clean iridium (111) surface, ordered monolayer of the carboxylic acid C12H22O2 (R-COOH → RCOO* + ½ H2, R = undec-10-enyl), grafting density 5.24 molecules/nm², 1 per simulation cell | optB88-vdW on rev-vdW-DF2 geometries (remark: not checked against measurements; noisy by about 0.05 eV) | work function of the uncoated surface 5.77 eV
clean tantalum (110) surface, ordered monolayer of the thiol C7H8S (R-SH → RS* + ½ H2, R = benzyl), grafting density 4.35 molecules/nm², 2 per simulation cell | optB88-vdW on rev-vdW-DF2 geometries (remark: not checked against measurements; noisy by about 0.05 eV) | work function of the uncoated surface 5.00 eV